DFT results

Crystal, Symmetry, Method, Interband ε2 (0.5 eV), Interband ε2 (0.75 eV), Interband ε2 (1 eV), Interband ε2 (1.25 eV), Interband ε2 (1.5 eV), Interband ε2 (2 eV)
Ca-Ag-Zn-Ga compound Ca2Ag3ZnGa4, P-4m2, r2SCAN, 66, 41, 25, 18, 15, 11
Y-Ga compound YGa3, R-3m, r2SCAN, 109, 74, 47, 54, 51, 31